{"compound": "In4NP2Sb", "space_group": "R3m", "system": "under biaxial strain of +0.5% in the (0001) plane", "method": "DFT-r2SCAN", "DOS within ~0.2 eV of EF [states/eV per atom]": 0.104, "energy relative to the unstrained structure [meV per atom]": 0.350, "average of the two in-plane principal stresses (tension taken as positive) [GPa]": 0.589}